Computed values

## GaN (gallium nitride), N on the Ga site, charge -1, spin 1/2, about Cs symmetry, nucleus: Ga with 4 N at 1.86 to 1.97 Å, 3.45 Å from the atom with the most spin
DD-PBE0 on HSE06 geometries results
remark: the isotropic part lacks core polarization
Fermi contact term for ⁶⁹Ga: -9.22 MHz
axial hyperfine coupling constant b of ⁶⁹Ga (with A∥ = a + 2b): 0.50 MHz

## beta-Ga2O3 [C2/m], C on O's site, charge +3, spin 1/2, on the O site with 3 Ga at a mean 1.91 Å, about C1 symmetry, nucleus: Ga with 3 O at 1.81 to 1.86 Å and 1 C at 2.01 Å, 2.01 Å from the atom with the most spin
HSE06 results
remark: this charge is never the stable one; the isotropic part lacks core polarization
Fermi contact term for ⁶⁹Ga: 54.0 MHz
axial hyperfine coupling constant b of ⁶⁹Ga (with A∥ = a + 2b): 15.4 MHz

## InGaZnO4 (indium gallium zinc oxide) [No. 10], Re on the Ga site, Ga and Zn ordered in rows, charge +3, spin 1/2, about Cs symmetry, nucleus: Ga with 4 O at 1.84 to 1.93 Å, 3.29 Å from the atom with the most spin
DD-PBE0 on HSE06 geometries results
remark: the isotropic part lacks core polarization
Fermi contact term for ⁶⁹Ga: 63.6 MHz
axial hyperfine coupling constant b of ⁶⁹Ga (with A∥ = a + 2b): 3.48 MHz